Computed values

Ir2CoMn (space group I-4m2); r2SCAN; maximum local spin magnetic moment μ_spin within a sphere: 3.43 Bohr magnetons
Gd2NBr3 (space group P-1); r2SCAN+rVV10; average Bader charge of Gd: 1.94 e; average Bader charge of N: -1.71 e; average Bader charge of Br: -0.73 e
NiSrBN (space group P4/nmm); r2SCAN; reflectivity (450 nm): 36 %; reflectivity (550 nm): 41 %; reflectivity (633 nm): 43 %; reflectivity (650 nm): 43 %
Hf3Sc2Si4 (space group P21/c); r2SCAN; plasma energy: 2.33 eV; √⟨v_F²⟩: 2.56 ×10⁵ m/s; figure of merit ρ0λ: 24.6 ×10⁻¹⁶ Ω m²; minimum plasma frequency: 2.16 eV; largest principal plasma frequency: 2.47 eV; ρ0λ along the best axis: 22.5 ×10⁻¹⁶ Ω m²
Rb2Na3TlI6 (space group C2/m); r2SCAN+rVV10; mean atoms-in-molecules (AIM) basin volume for Rb: 29.4 Å3; mean atoms-in-molecules (AIM) basin volume for Na: 10.6 Å3; mean atoms-in-molecules (AIM) basin volume for Tl: 34.8 Å3; mean atoms-in-molecules (AIM) basin volume for I: 57.2 Å3
perovskite CuSeO3; r2SCAN; hole effective mass along the b axis: 1.8 mₑ; hole effective mass along the a axis: 3.2 mₑ; hole mass parallel to the c-axis: 5.3 mₑ
Ir5NiSc2B2 (space group P4/mbm); r2SCAN; mean atoms-in-molecules (AIM) basin volume for Sc: 9.2 Å3; mean atoms-in-molecules (AIM) basin volume for Ni: 10.3 Å3; mean atoms-in-molecules (AIM) basin volume for Ir: 17.8 Å3; mean atoms-in-molecules (AIM) basin volume for B: 6.4 Å3
HfMn4B2 (space group Cmmm); r2SCAN; B–B nearest-neighbor distance: 1.78 Å; minimum Mn–B interatomic distance: 2.22 Å; minimum Hf–B interatomic distance: 2.62 Å
IrYSb (space group Pnma); r2SCAN; bulk modulus B0: 136 GPa
MnCoRh2 (space group P4/mmm); r2SCAN; interband ε2 averaged over 800–2500 nm: 31
KBrF2 (space group R-3m); r2SCAN; theoretical energy band gap: 3.1 eV
BeTlKBr4 (space group P21/m); r2SCAN shifted to the HSE06 gap + SOC; principal refractive index at 589 nm (axis close to the bc-plane normal): 1.93; index of refraction for b-polarized light (589 nm): 1.96; principal index of refraction at λ = 589 nm with vibration direction 5° from c: 1.97
Bi2NiZr6 (space group P-62m); r2SCAN; density of electronic states at εF: 0.72 per eV per atom
Zn4ScCa3 (space group P4/mmm); r2SCAN; formation energy from the elements: -0.3 eV atom⁻¹
Sc6BBi2 (space group Fm-3m); r2SCAN; unscreened Drude plasma energy: 2.08 eV; lowest plasmon energy: 14.22 eV; total solar absorptance of an opaque surface: 53 %; daylight transmission at 10 nm thickness: 25 %; interband ε2 averaged over 800–2500 nm: 21
Sn3PtIr2Y3 (space group P-62m); r2SCAN (remark: metallic, and in good metals electrons carry most of the heat); B/G: 3.20; longitudinal sound velocity: 4.11 km/s; shear-wave speed cs: 1.93 km/s; average sound speed v_avg: 2.17 km/s; T_Debye: 233 K; minimum phonon thermal conductivity: 0.58 W/m·K
Sc3MgAu4 (space group R-3m); r2SCAN; C11: 171 GPa; C12: 84.1 GPa; C13: 67.6 GPa; C33: 176 GPa; C44: 33.9 GPa; C14: -6.8 GPa
Pd2MgSr2 (space group Fdd2); r2SCAN; reflectivity (450 nm): 39 %; reflectivity (550 nm): 60 %; reflectivity (633 nm): 66 %; reflectivity (650 nm): 66 %
PuScPbO6 (space group P-31c); r2SCAN+U; principal component of the electric field gradient at the oxygen site: 4.84 ×10²¹ V/m²; EFG asymmetry parameter η at the O site: 0.41; size of the O NMR quadrupolar coupling CQ: 3.00 MHz; max. NQR freq. (O): 0.872 MHz
MgBi2O5 (space group Pbca); r2SCAN; ΔE_hull: 34 meV per atom; energy of cohesion: 4.10 eV atom⁻¹; density ρ: 7.77 g/cm^3; formation energy with SOC: -1.423 eV atom⁻¹
Ag2UO8Se2 (space group P21/c); r2SCAN; mean atoms-in-molecules (AIM) basin volume for Ag: 21.0 Å3; mean atoms-in-molecules (AIM) basin volume for U: 14.6 Å3; mean atoms-in-molecules (AIM) basin volume for Se: 15.4 Å3; mean atoms-in-molecules (AIM) basin volume for O: 14.4 Å3
Mo5W5Nb2 (space group C2/m); r2SCAN; density of states at the Fermi level with spin-orbit coupling: 0.43 per eV per atom
Zn3Ti7 (space group C2/m); r2SCAN; maximum local spin magnetic moment μ_spin within a sphere: 0.71 Bohr magnetons
HfNa4Te4 (space group I-42m); r2SCAN+rVV10; minimum Hf–Te interatomic distance: 2.73 Å; minimum Na–Te interatomic distance: 3.08 Å